Calculated properties

When SiPN3 (P2_1, monoclinic) is calculated with r²SCAN, the formation energy from the elements is -0.81 eV per atom.